First-principles data

Calculations on Cd1 Mg2 O4 Zn1 in No. 6 (-0.8% biaxial strain in the (001) plane) with AM05 yield a mean electron effective mass of 0.25 electron masses. Calculations on Ba2 Nb1 O6 Zr1 in No. 123 (-4.5% biaxial strain in the (100) plane, other dimensions held) with SevenNet-0 (machine-learned potential) yield an energy relative to the unstrained cell of 80.69 meV/atom and a mean in-plane stress, positive in tension of -21.89 GPa.